A Ga atom (bonded to 4 O; 2.65 Å from the defect) at an O vacancy with one H 3.0 Å away (charge -1; as H on metal; the missing O was bonded to 3 Ga; the metals nearest to the vacant site are Ga at 1.0 Å, Ga at 1.8 Å, Ga at 2.5 Å, Ga at 3.0 Å and Ga at 3.2 Å) in amorphous Ga₂O₃ was studied in LAK on r2SCAN geometries (remark: such values missed their lab check; a learned potential made the glass; metals trap two of the electrons; includes a lasting rearrangement of the glass), where its ⁷¹Ga QCC (C_Q) equals 37.8 MHz.
Within LAK on r2SCAN geometries, a Ga atom (bonded to 4 O; 3.22 Å from the defect) at an O vacancy (charge +2; the missing O was bonded to 1 In, 1 Ga and 1 Zn; nearest metals Zn at 2.4 Å, Ga at 2.8 Å, In at 2.9 Å, Ga at 3.1 Å and Ga at 3.2 Å) in amorphous In-Ga-Zn-O (In:Ga:Zn = 1:2:1) (remark: such values missed their lab check; a learned potential made the glass) is found to have a ⁷¹Ga QCC (C_Q) of -13.9 MHz.
Within HSE06 on r2SCAN geometries, a Ga atom (neighbours O at 1.83, 1.86, 1.86 and 1.87 Å; nearest metal Ga at 2.91 Å; 2.4 Å from the defect) at interstitial H (charge +1; as a hydroxyl; nearest metals Ga at 2.4 Å, Zn at 2.4 Å, Ga at 2.7 Å, Ga at 2.7 Å and Zn at 2.9 Å) in amorphous Ga-Zn oxide (Ga:Zn = 1:1) (remark: such values missed their lab check; a learned potential made the glass; includes a lasting rearrangement of the glass) is found to have a ⁷¹Ga QCC (C_Q) of -15.5 MHz and an asymmetry η_Q of the quadrupole coupling tensor of 0.82.
A Ga atom (bonded to 4 O; 3.35 Å from the defect) at an O vacancy (charge +2; the missing O was bonded to 2 Ga and 1 Zn; nearest metals Zn at 2.8 Å, Ga at 2.9 Å, Ga at 3.0 Å, Zn at 3.0 Å and Ga at 3.3 Å) in amorphous Ga-Zn oxide (Ga:Zn = 1:2) was studied in HSE06 on r2SCAN geometries (remark: such values missed their lab check; a learned potential made the glass; includes a lasting rearrangement of the glass), where its ⁷¹Ga QCC (C_Q) equals 15.2 MHz.
Within HSE06 on r2SCAN geometries, a Ga atom (bonded to 5 O; 3.68 Å from the defect) at an O vacancy (charge 0; the missing O was bonded to 2 Ga and 1 Zn; nearest metals Ga at 1.4 Å, Zn at 1.7 Å, Ga at 1.8 Å, Zn at 3.3 Å and Ga at 3.5 Å) in gallium zinc oxide (amorphous, 2 Ga per 1 Zn) (remark: such values missed their lab check; a learned potential made the glass) is found to have a ⁷¹Ga QCC (C_Q) of -10.3 MHz.
A Ga atom (bonded to 4 O; 2.98 Å from the defect) at an O vacancy with two H 4.0 and 5.8 Å away (charge +2; as one H on metal and a hydroxyl; the missing O was bonded to 3 Ga; the metals nearest to the vacant site are Ga at 2.1 Å, Ga at 2.2 Å, Ga at 2.6 Å, Ga at 2.8 Å and Ga at 3.0 Å) in amorphous In-Ga oxide (In:Ga = 1:5) was studied in HSE06 on r2SCAN geometries (remark: such values missed their lab check; a learned potential made the glass; includes a lasting rearrangement of the glass; the sign means little, as η is near 1), where its ⁷¹Ga QCC (C_Q) equals -19.5 MHz.
Within LAK on r2SCAN geometries, a Ga atom (bonded to 3 O and 1 H; to 4 O without the defect; 1.68 Å from the defect) at an O vacancy holding one H (charge -1; as H on metal; the missing O was bonded to 2 In and 2 Ga; nearest metals Ga at 1.7 Å, Ga at 1.9 Å, In at 2.9 Å, In at 3.4 Å and In at 3.4 Å) in amorphous In-Ga-Zn oxide (In:Ga:Zn = 3:2:1) (remark: such values missed their lab check; a learned potential made the glass; it may ionize in a larger cell; metals trap two of the electrons, and in HSE06 such forms are almost never as stable as charge +1; includes a lasting rearrangement of the glass) is found to have a ⁷¹Ga QCC (C_Q) of -23.4 MHz.
A Ga atom (bonded to 4 O; 3.25 Å from the defect) at an O vacancy (charge +2; the missing O was bonded to 1 In and 3 Zn; nearest metals Zn at 1.9 Å, Zn at 2.4 Å, Zn at 2.4 Å, In at 2.6 Å and Zn at 3.1 Å) in amorphous In-Ga-Zn-O (In:Ga:Zn = 2:1:2) was studied in LAK on r2SCAN geometries (remark: such values missed their lab check; a learned potential made the glass), where its ⁷¹Ga QCC (C_Q) equals 12.2 MHz.
Within HSE06 on r2SCAN geometries, a Ga atom (bonded to 4 O; 3.40 Å from the defect) at interstitial H (charge -1; as H on metal; nearest metals Ga at 1.7 Å, Ga at 1.8 Å, Ga at 2.6 Å, Zn at 2.7 Å and In at 3.1 Å) in amorphous In-Ga-Zn-O (In:Ga:Zn = 1:4:1) (remark: such values missed their lab check; a learned potential made the glass; usually not the lowest form at this charge; the sign means little, as η is near 1) is found to have a ⁷¹Ga QCC (C_Q) of -4.7 MHz.
Within DFT-r2SCAN, a Ga atom (bonded to 5 O; to 4 O without the defect; 3.98 Å from the defect) at an O vacancy (charge +2; the missing O was bonded to 1 In and 2 Ga; nearest metals Ga at 1.7 Å, Ga at 1.8 Å, In at 2.1 Å, Ga at 2.9 Å and Ga at 3.2 Å) in amorphous In-Ga oxide (In:Ga = 1:1) (remark: such values missed their lab check; a learned potential made the glass; includes a lasting rearrangement of the glass; the sign means little, as η is near 1) is found to have a ⁷¹Ga QCC (C_Q) of 12.0 MHz and an asymmetry η_Q of the quadrupole coupling tensor of 0.94.
Within LAK on r2SCAN geometries, a Ga atom (bonded to 4 O; 3.83 Å from the defect) at interstitial H (charge -1; as H on metal; nearest metals Ga at 1.9 Å, In at 1.9 Å, Ga at 3.0 Å, Ga at 3.2 Å and Ga at 3.3 Å) in amorphous In-Ga-Zn-O (In:Ga:Zn = 2:3:1) (remark: such values missed their lab check; a learned potential made the glass; usually not the lowest form at this charge) is found to have a ⁷¹Ga QCC (C_Q) of 9.2 MHz.
Within DFT-r2SCAN, a Ga atom (bonded to 4 O; 3.80 Å from the defect) at an O vacancy (charge 0; the missing O was bonded to 2 Ga and 1 Zn; nearest metals Ga at 1.5 Å, Ga at 1.7 Å, Zn at 2.0 Å, Zn at 3.5 Å and Ga at 3.6 Å) in amorphous In-Ga-Zn-O (In:Ga:Zn = 1:1:2) (remark: such values missed their lab check; a learned potential made the glass) is found to have a ⁷¹Ga QCC (C_Q) of -9.6 MHz and an asymmetry η_Q of the quadrupole coupling tensor of 0.41.
A Ga atom (bonded to 4 O; 2.93 Å from the defect) at an O vacancy holding one H (charge +1; as H on metal; the missing O was bonded to 3 Ga; nearest metals Ga at 1.9 Å, Ga at 2.3 Å, Ga at 2.7 Å, Ga at 2.9 Å and Ga at 2.9 Å) in indium gallium oxide (amorphous, 1 In per 2 Ga) was studied in DFT-r2SCAN (remark: such values missed their lab check; a learned potential made the glass), where its ⁷¹Ga QCC (C_Q) equals 22.9 MHz and its asymmetry η_Q of the quadrupole coupling tensor equals 0.42.
Within DFT-r2SCAN, a Ga atom (bonded to 5 O; 3.30 Å from the defect) at an O vacancy holding one H (charge +1; as H on metal; the missing O was bonded to 3 Ga; nearest metals Ga at 1.7 Å, Ga at 2.3 Å, Ga at 2.5 Å, Ga at 2.9 Å and Ga at 3.3 Å) in gallium zinc oxide (amorphous, 5 Ga per 1 Zn) (remark: such values missed their lab check; a learned potential made the glass) is found to have a ⁷¹Ga QCC (C_Q) of 20.3 MHz and an asymmetry η_Q of the quadrupole coupling tensor of 0.63.
Within LAK on r2SCAN geometries, a Ga atom (bonded to 4 O; 2.80 Å from the defect) at interstitial H (charge -1; as H on metal; nearest metals Zn at 1.8 Å, In at 2.0 Å, Zn at 2.6 Å, Ga at 2.8 Å and Ga at 2.9 Å) in amorphous In-Ga-Zn-O (In:Ga:Zn = 1:3:2) (remark: such values missed their lab check; a learned potential made the glass; usually not the lowest form at this charge) is found to have a ⁷¹Ga QCC (C_Q) of 6.0 MHz.
Within HSE06 on r2SCAN geometries, a Ga atom (bonded to 4 O; 3.20 Å from the defect) at interstitial H (charge -1; as a hydroxyl; nearest metals In at 2.7 Å, In at 2.8 Å, In at 2.8 Å, In at 3.0 Å and In at 3.0 Å) in amorphous In-Ga-Zn-O (In:Ga:Zn = 10:1:1) (remark: such values missed their lab check; a learned potential made the glass; metals trap two of the electrons, and in HSE06 such forms are almost never as stable as charge +1; includes a lasting rearrangement of the glass; the sign means little, as η is near 1) is found to have a ⁷¹Ga QCC (C_Q) of -15.5 MHz.